When the elementary step NiCl2* + Si* ⟶ NiCl* + SiCl* on Ni-terminated δ-phase Ni2Si(100) (axes b < a < c) is calculated with rev-vdW-DF2 (remark: the saddle is only one stage's, and another may be higher; DFT didn't follow the whole path), the Ni-Cl bond length in the transition state (breaking bond) is 2.33 Å, the dTS(Cl-Si), forming bond is 2.99 Å, the transition-state imaginary-mode wavenumber with immobile slab atoms, sign dropped is 28 cm-1, the Q_ads^TS (Bader, net) is -0.48 e and the ΔE_ZPE‡ for the forward reaction is -0.01 eV.
We ran rev-vdW-DF2 on the NiCl2 + SiH3 → NiCl + SiH3Cl reaction with all species adsorbed on Ni/Si-terminated NiSi(111) (remark: further bonds break past the saddle) and found that its Ni-Cl bond length in the transition state (breaking bond) is 2.27 Å, its dTS(Cl-Si), forming bond is 2.77 Å, its transition-state imaginary-mode wavenumber with immobile slab atoms, sign dropped is 85 cm-1, its Q_ads^TS (Bader, net) is -1.16 e and its ΔE_ZPE‡ for the forward reaction is -0.05 eV.
When the reaction Ni(tmeda)Cl2* + Si* → Ni(tmeda)Cl* + SiCl* on Si-terminated NiSi2(111) (tmeda: tetramethylethylenediamine) is calculated with rev-vdW-DF2 (remark: further bonds break past the saddle), the Ni-Cl bond length in the transition state (breaking bond) is 2.39 Å, the dTS(Cl-Si), forming bond is 2.28 Å, the transition-state imaginary-mode wavenumber with immobile slab atoms, sign dropped is 41 cm-1, the Q_ads^TS (Bader, net) is -0.10 e and the ΔE_ZPE‡ for the forward reaction is -0.02 eV.
We ran rev-vdW-DF2 on the bimolecular surface step on Al/Ni-terminated NiAl(110) that takes Ni(tmeda)Cl2* + AlI3* to Ni(tmeda)Cl* + AlClI3* (tmeda: tetramethylethylenediamine) (remark: the saddle is mainly another motion than the bond's breaking; further bonds break past the saddle) and found that its Ni-Cl bond length in the transition state (breaking bond) is 2.41 Å, its dTS(Cl-Al), forming bond is 3.50 Å, its transition-state imaginary-mode wavenumber with immobile slab atoms, sign dropped is 6 cm-1, its Q_ads^TS (Bader, net) is -0.73 e and its ΔE_ZPE‡ for the forward reaction is -0.01 eV.